Calculated properties

compound & symmetry & method & result \\
\hline
BeGeAsP & I212121 & r2SCAN meta-GGA & distance to the next valence band 0.01 eV \\
Ba$_2$GdO$_4$ & I4/mmm, no. 139 & r2SCAN meta-GGA & mean Bader charge (Ba) 1.55 e; mean Bader charge (Gd) 2.11 e; mean Bader charge (O) -1.30 e \\